DFT results

One H2O molecule in densified amorphous SiO2 network was studied in r2SCAN on r2SCAN+rVV10 geometries (remark: not checked against measurements; the glass is a bond-switching model; in some cells a lower path may be missing), where its median percolation barrier for permeation through 5 glass cells, each measured from the free gas equals 0.90 eV and its 5-cell median of the bottleneck energy on the easiest diffusion path through the glass, relative to the most stable site equals 1.14 eV.